Simulation summary

crystal; space group; case; theory; formation energy [eV/atom]; measured
La3Ga14Pb2; I4/mmm; -; DFT (r2SCAN); -0.4; -
Ba2SrIn2O6; I4/mmm; no spin; hybrid DFT (HSE06); -2.2; -
Ca2BiI; #194; -; r2SCAN+rVV10; -1.4; -
GeSi35C36; #156; -; DFT (r2SCAN); -0.3; -
BaSrF4; #123; -; DFT (r2SCAN); -4.2; -
CsNb2O4; P4/mmm; -; DFT (r2SCAN); -2.4; -
niobium; #136; -; DFT (r2SCAN); 0.1; -
cubic tantalum carbide; -; -; DFT-PBEsol; -0.7; formation enthalpy -143.6 kJ/mol (298 K)
Nd5NSe4; #12; -; DFT (r2SCAN); -2.0; -
Sr6Mn2TiGe3O18; #156; -; DFT (r2SCAN); -2.7; -
Ba2BiRhO5; #63; -; r2SCAN+rVV10; -2.0; -
hingganite-(Y) (YBeSiO4(OH)); -; -; DFT (r2SCAN); -3.0; -
LiMgMnIn12Ga2As16; C2; -; r2SCAN+rVV10; -0.4; -
Mg12AsTe10Br; P-42m; -; r2SCAN+rVV10; -1.0; -
Mg2NiRh; Fm-3m; -; DFT (r2SCAN); -0.3; -
NdCu4P2; Pnnm; -; DFT (LDA); -0.6; -
KNaLi4Sb2; #166; -; r2SCAN+rVV10; -0.7; -
Sc7W3O20; P21212; -; r2SCAN+U; -3.2; -
Cu2NiSi; #216; -; DFT (r2SCAN); -0.2; -
D8m Cr5Si3; -; -; DFT (r2SCAN); -0.2; formation enthalpy -211.3 kJ/mol (tetragonal, 298 K)
CsHf4O7N; #15; -; DFT-PBEsol; -3.0; -
BeCO3; I41/acd; -; r2SCAN+rVV10; -2.1; BeCO3 (phase not stated): formation enthalpy -245 kcal/mol, or -2.12 eV/atom (298.15 K)
NbMn6Ge6; P6/mmm; -; DFT (r2SCAN); -0.2; -
Ti7Ta5Pd16; #47; -; DFT (r2SCAN); -0.5; -
Rh7AsP3; #160; -; DFT (r2SCAN); -0.7; -
AgPt17S36; #164; -; HSE06+D3; -0.4; -
InAlSe2; Pnma; -; r2SCAN+rVV10; -0.8; -
PdPtHf15Ti7O48; Cmm2; -; r2SCANh; -3.4; -
tetragonal BTO; -; -; DFT (r2SCAN); -3.4; formation enthalpy -1653 kJ/mol, or -3.4266 eV/atom (298 K)
Sr8MgFe4WO20; #85; -; r2SCAN+U; -2.6; -
KY3O4F2; #164; -; r2SCAN+rVV10; -3.7; -
Ti5Si5Se4S; #85; -; DFT (r2SCAN); -1.0; -